First-principles data

## KAlTe2 in C2/c, monoclinic
DD-RSH-CAM results
calculated band-gap energy: 3.4 eV

## NbW6Al in C2/m
AM05 results
calculated band-gap energy: 0.0 eV